Computed values

[r2SCAN meta-GGA] Ca2Pt4ZnGa3 (P-4m2): volume-normalized absorption cross section of a small nanosphere in water (400–700 nm) = 24 μm²/μm³, volume-normalized absorption cross section of a small nanosphere in water (700–1350 nm) = 4.5 μm²/μm³
[r2SCAN meta-GGA] ordered Au3In0.5Ga0.5 (P4/mmm, no. 123): modulus of rigidity = 8.3 GPa, Young's modulus of elasticity = 24.4 GPa, transverse contraction ratio = 0.47, density ρ = 15.9 g cm⁻³, B = 130 GPa, universal anisotropy index A^U = 1.2
[r²SCAN+rVV10] ZrNBr (Pmmn): Zr–N nearest-neighbor distance = 2.14 angstrom, Zr–Br nearest-neighbor distance = 2.76 angstrom
[r2SCAN meta-GGA] Al4PtRu3 (R-3m, no. 166): unscreened plasma frequency = 5.85 eV, r.m.s. Fermi speed = 8.21 ×10⁵ m/s, ρλ = 12.2 ×10⁻¹⁶ Ω m², minimum plasma energy ħω_p = 5.29 eV, largest principal plasma frequency = 6.11 eV, figure of merit ρλ along the optimal transport axis = 11.4 ×10⁻¹⁶ Ω m²
[r2SCAN meta-GGA] Ca2PaF11 (Ibam): number of 6d electrons per protactinium atom in filled states = 1.3, mean energy of the filled protactinium 6d states measured from the valence band edge = -2.48 eV, number of 5f electrons per protactinium atom in filled states = 1.2, mean energy of the filled protactinium 5f states measured from the valence band edge = -1.55 eV, number of 2p electrons per fluorine atom in filled states = 5.5, mean energy of the filled fluorine 2p states measured from the valence band edge = -1.45 eV
[r²SCAN+rVV10] Sc3YLa3Se8 (R-3m, no. 166): N(E_F) = 0.43 per eV per atom
[r²SCAN+rVV10] SnLa6As2Te3 (C2/m, no. 12): V/N = 32.6 Å3/atom
[r2SCAN meta-GGA] Pd2Pt3Ga8 (Cmmm): product of resistivity and electron mean free path along the least favourable axis = 15.7 ×10⁻¹⁶ Ω m²
[r²SCAN+rVV10] C4H2OS4 (P2_1/c, no. 14): formation energy relative to the convex hull = 284 meV atom⁻¹, atomisation energy per atom = 4.61 eV atom⁻¹, density ρ = 2.03 g cm⁻³
[r²SCAN+rVV10] α-HgI2: mean Bader effective charge Q_B of Hg = 0.44 e, mean Bader effective charge Q_B of I = -0.22 e
[r2SCAN meta-GGA] Zn8Rh4Mg (I4/mmm, no. 139): formation energy from the elements = -0.36 eV atom⁻¹
[HSE06 hybrid DFT] ordered Hf0.5Ti0.5O2 (I4_1md, no. 109): calculated energy band gap = 3.97 eV; vs observed: Hf0.5Ti0.5O2 (orthorhombic, Pbcn): optical gap = 3.42 eV (film, as deposited, indirect allowed transition, XPS Hf:Ti 0.48:0.52, optical absorption)